We ran HSE06 on interstitial H near the interface of SiO2 on the polar faces of 4H-SiC (7.0 Å into the 4H-SiC from interface 2, the C face, (000-1), of 4H-SiC against SiO2, bonded to 1 C + 1 Si at charge +1, bonded to 4 Si at charge -1) (remark: one site in one model) and found that its net spin moment (charge state 0) is 1 μB, its intrinsic atomic orbital (IAO) charge of the H atom (charge state 0) is -0.01 e and its largest Hirshfeld spin of one atom, on H (charge state 0) is 0.23 μB.